First-principles data

| crystal | symmetry | case | functional | remark | result |
|---|---|---|---|---|---|
| Pb4HgS3Se2 | I4/mmm | - | AM05 | - | harmonic average of the effective mass of holes over crystal directions 0.316 mₑ |
| Al2SrP2 | P63/mmc | - | MGGAC | - | harmonic average of the effective mass of holes over crystal directions 0.274 mₑ |
| Sn5SSe3Te | I4mm | - | mBEEF | doubtful: the gap is so narrow that the bands may be inverted | harmonic average of the effective mass of holes over crystal directions 0.141 mₑ |
| GaCuBeS3 | Cc | keeping the BeCuGaSe3 lattice | r2SCAN | doubtful | harmonic average of the effective mass of holes over crystal directions 0.878 mₑ |
| PtZrS3Se | Pm | - | vdW-DF-cx | - | harmonic average of the effective mass of holes over crystal directions 0.986 mₑ |
| MnTiF6 | P-1 | - | HSE12s | doubtful | harmonic average of the effective mass of holes over crystal directions 1.659 mₑ |
| C8H8N2O2 | C2/c | at 3 GPa | TASK | doubtful | harmonic average of the effective mass of holes over crystal directions 2.965 mₑ |
| LiZnCdGaSe4 | I-4 | - | r2SCAN | - | harmonic average of the effective mass of holes over crystal directions 0.489 mₑ |
| SiP2O6F2 | P-3 | under biaxial strain of -1.5% in the (0001) plane | LDA | doubtful | harmonic average of the effective mass of holes over crystal directions 2.815 mₑ |
| CaK2H4 | I4/mmm | - | LDA | doubtful | harmonic average of the effective mass of holes over crystal directions 2.142 mₑ |
| Mg4SSe3 | Pmm2 | - | PBEsol | doubtful | harmonic average of the effective mass of holes over crystal directions 0.901 mₑ |
| MgV2S4 | Pnnm | - | SOGGA | - | harmonic average of the effective mass of holes over crystal directions 0.962 mₑ |
| ordered Cd0.5Zn0.5Te | P-4m2 | +3% axial strain in the [110] direction | TASK | - | harmonic average of the effective mass of holes over crystal directions 0.289 mₑ; median of the energy distribution of optical transitions 5.520 eV |
| NiAs-type BaO | P63/mmc | - | PBEsol | doubtful: two programs disagree under PBEsol | harmonic average of the effective mass of holes over crystal directions 0.768 mₑ |
| TiCa4N4 | P-1 | -3% uniaxial deformation along [001], cell otherwise fixed | r2SCAN | - | harmonic average of the effective mass of holes over crystal directions 1.484 mₑ; elastic strain energy 6.569 meV per atom; applied uniaxial stress (σ > 0 for tension) -4.171 GPa |
| InAl4Sb4As | I-4 | - | LDA | - | harmonic average of the effective mass of holes over crystal directions 0.180 mₑ |